First-principles data

Q: What does r2SCAN give for a titanium-for-silicon substitution in Ni₂Si (space group Pnma) (remark: not checked against measurements)?
A: The relative formation energy of Ti (most stable site = 0) under extreme Ni-rich conditions, at which a native defect forms at no energy cost is 0.00 eV, the relative formation energy of Ti (most stable site = 0) under extreme Si-rich conditions, at which a native defect forms at no energy cost is 1.94 eV and the formation energy above that of the most favorable Ti site, for chemical potentials at the middle of their allowed range is 0.26 eV.

Q: What does RPBE give for a titanium-for-copper substitution in CuAl (space group C2/m) (4i Wyckoff site of Cu, closest atom Al at a distance of 2.38 Å, unit cell with β = 125°) (remark: not checked against measurements)?
A: The relative formation energy of Ti (most stable site = 0) under extreme Cu-rich conditions, at which a native defect forms at no energy cost is 0.60 eV, the relative formation energy of Ti (most stable site = 0) under extreme Al-rich conditions, at which a native defect forms at no energy cost is 0.33 eV and the formation energy above that of the most favorable Ti site, for chemical potentials at the middle of their allowed range is 0.33 eV.

Q: What does PBEsol give for a titanium-for-silicon substitution in RhSi (space group Pnma) (remark: not checked against measurements)?
A: The relative formation energy of Ti (most stable site = 0) under extreme Rh-rich conditions, at which a native defect forms at no energy cost is 0.00 eV, the relative formation energy of Ti (most stable site = 0) under extreme Si-rich conditions, at which a native defect forms at no energy cost is 2.69 eV and the formation energy above that of the most favorable Ti site, for chemical potentials at the middle of their allowed range is 0.00 eV.

Q: What does RPBE give for a titanium-for-tantalum substitution in TaSi₂ (space group P6₂22) (remark: not checked against measurements)?
A: The relative formation energy of Ti (most stable site = 0) under extreme Ta-rich conditions, at which a native defect forms at no energy cost is 0.65 eV, the relative formation energy of Ti (most stable site = 0) under extreme Si-rich conditions, at which a native defect forms at no energy cost is 0.00 eV and the formation energy above that of the most favorable Ti site, for chemical potentials at the middle of their allowed range is 0.00 eV.